First-principles data

DFT (r2SCAN) predicts that rhombohedral Ca<sub>2</sub>PdAl<sub>3</sub> in R-3m has an electrical resistivity at 300 K of 14.9 micro-ohm cm.
HISS predicts that chalcopyrite CuGaS<sub>2</sub> has a calculated bandgap energy of 2.72 eV. Experimentally, it has a band gap of 2.4 eV.
GAM gives Rh3Ir in Pm-3m a density of states within about 0.2 eV of the Fermi energy of 1.476 states/eV per atom and a mean magnitude of the group velocity on the Fermi surface of 4.428 10⁵ m/s.
hybrid DFT (HSE06) gives tetragonal K<sub>3</sub>In<sub>2</sub>Cl<sub>5</sub> in I4/mmm (with the lattice vectors of K<sub>3</sub>In<sub>2</sub>Br<sub>5</sub>) a calculated direct band gap of 3.151 eV.
PBEsol+D3(BJ) predicts that AuCu2SbS4 in I-42m (-1% uniaxial strain along [001]) has a density of states within about 0.2 eV of the Fermi energy of 0.144 states/eV per atom.
MACE-MPA-0 (machine-learned potential) gives orthorhombic BaSrNi<sub>4</sub> in Immm a cell volume per atom of 21.6 A^3/atom.
DFT (LDA) gives tetragonal HfIr<sub>2</sub>Ga in I4/mmm a calculated bandgap energy of 0.00 eV.
DFT (PBEsol) gives tetragonal LiFeI<sub>4</sub> in I-4 a polycrystalline longitudinal sound velocity of 1.697 km/s, a S-wave velocity of the polycrystalline material of 0.935 km/s and a Debye temperature from elastic constants of 93.36 K.
DFT (r2SCAN) predicts that TiSi2O6 in C2 has a cell volume per atom of 14.3 A^3/atom.
DFT (r2SCAN) predicts that A15 V<sub>3</sub>Pt (under biaxial strain of +0.8% in the (001) plane) has a density of states within about 0.2 eV of the Fermi energy of 1.380 states/eV per atom, an energy relative to the unstrained structure of 2.594 meV atom⁻¹ and a mean in-plane stress (negative in compression) of 3.725 GPa.
SG4 predicts that trigonal FrK<sub>2</sub>F<sub>3</sub> in P-3m1 (uniaxial [0001] strain of +2.4%) has a low-frequency dielectric constant of 9.0.
PET-MAD-S 1.6+D3(BJ) (machine-learned potential) gives orthorhombic BaZnOS in Cmcm a mean phonon thermal conductivity κ<sub>ph</sub> at a temperature of 300 K of 3.843 W/(m·K) and a direction-averaged lattice contribution to the thermal conductivity at room temperature with every element isotopically pure of 3.873 W/(m·K).
r²SCAN+D4 gives tetragonal ZnAlBO<sub>4</sub> in I-4 a low-frequency dielectric constant of 6.7.
MACE-MPA-0+D3(BJ) (machine-learned potential) gives rhombohedral YAlPAs in R3m a min. optical phonon freq. at Γ (imag. as negative) of -27.87 1/cm.
DFT (PBEsol) predicts that RbKH2 in R3m has a calculated direct band gap of 3.006 eV.
hybrid DFT (HSE06) predicts that rhombohedral Pb<sub>2</sub>Mg<sub>2</sub>S<sub>3</sub>Se in R-3m has a calculated direct band gap of 1.682 eV and a hole effective mass (harmonic mean over directions) of 0.304 m_0.
DFT (LDA) gives tetragonal Zn<sub>4</sub>S<sub>2</sub>SeTe in I-4 a second-order elastic constant C<sub>13</sub> of 59.99 GPa, a second-order elastic constant C<sub>33</sub> of 100.1 GPa, a second-order elastic constant C<sub>44</sub> of 45.10 GPa, a Poisson's ratio ν<sub>H</sub> in the Hill approximation of 0.306, a polycrystalline longitudinal sound velocity of 4.756 km/s and a S-wave velocity of the polycrystalline material of 2.513 km/s.
DFT (PBEsol) gives orthorhombic Pb<sub>3</sub>Si<sub>5</sub> in Pmm2 a density of states within about 0.4 eV of the Fermi energy of 0.270 states/eV per atom, an arithmetic mean of the Voigt and Reuss shear moduli of 18.24 GPa, an E<sub>Hill</sub> of 49.18 GPa, a maximum zone-centre phonon frequency ω<sub>max</sub> of the modelled cell of 450.3 1/cm, a Poisson's ratio ν<sub>H</sub> in the Hill approximation of 0.348 and a polycrystalline longitudinal sound velocity of 3.621 km/s.
RPA@PBEsol gives tetragonal NbCoPtSi<sub>2</sub> in I-4m2 (remark: doubtful: it includes the strain energy of another functional's geometry) an E<sub>f</sub> of -0.45 eV atom⁻¹.
hybrid DFT (HSE06) predicts that cubic IrSbTe in P2<sub>1</sub>3 has a calculated direct band gap of 1.672 eV.
vdW-DF3-opt1 predicts that Rb2KPdCl4F2 in C2/m has a cell volume per atom of 24.4 A^3/atom.
DFT (r2SCAN) predicts that tetragonal Ti<sub>2</sub>CuGe in P4/mmm has a min. optical phonon freq. at Γ (imag. as negative) of 118.6 1/cm.
rev-vdW-DF2 gives 3R-MoSe<sub>2</sub> (uniaxial [0001] strain of -2.4%) a cell volume per atom of 20.1 A^3/atom.
DFT (r2SCAN) predicts that MgHgSe2 in C2/m has a cell volume per atom of 25.3 A^3/atom.